DFT results

At the RPBE level, cuprostibite (dicopper antimonide) (remark: not checked against measurements) shows a (ħω_p,a)² of 41.9 eV² and a squared Drude plasma frequency (ħω_p)² along c of 32.5 eV².
According to PBEsol, half-Heusler SnCuMg (remark: not checked against measurements) has a (ħω_p)² of 49.9 eV².
According to PBEsol, Pd2MgCa2 in Immm (remark: not checked against measurements) has a (ħω_p,a)² of 28.7 eV², a b-axis Drude plasma energy squared of 26.5 eV² and a squared Drude plasma frequency (ħω_p)² along c of 19.6 eV².
At the RPBE level, AlPdLu in P-62m (remark: not checked against measurements; the lattice has imaginary phonons at 295 K in one or more functionals) shows a (ħω_p,a)² of 14.0 eV² and a squared Drude plasma frequency (ħω_p)² along c of 31.7 eV².
At the r2SCAN level, B1 tantalum carbide (remark: not checked against measurements) shows a (ħω_p)² of 71.2 eV².
At the r2SCAN level, V2B3 in Cmcm (remark: not checked against measurements) shows a (ħω_p,a)² of 21.3 eV², a b-axis Drude plasma energy squared of 16.4 eV² and a squared Drude plasma frequency (ħω_p)² along c of 25.9 eV².
At the RPBE level, Al2Zn2Ca in I4/mmm (remark: not checked against measurements) shows a (ħω_p,a)² of 40.1 eV² and a squared Drude plasma frequency (ħω_p)² along c of 32.5 eV².
According to r2SCAN+SOC, L12 Ir3Hf (remark: not checked against measurements) has a (ħω_p)² of 29.2 eV².